{"compound": "Sc8PTe4S3", "space_group": "No. 166", "method": "r2SCAN meta-GGA", "remark": "metallic, and in good metals electrons carry most of the heat", "Pugh ratio (K/G)": 1.61, "speed of sound (longitudinal) [km/s]": 5.63, "vt [km/s]": 3.28, "Debye sound velocity vD [km/s]": 3.64, "Debye temperature [K]": 390, "κL,min [W/mK]": 0.88}
{"compound": "Tl3NdPm2Te6", "space_group": "No. 12", "method": "r2SCAN+rVV10", "remark": "4f levels left out", "E above hull [meV/atom]": 0.0, "mass per unit volume [g/cm3]": 7.05, "ΔEf with SOC [eV/atom]": -1.217}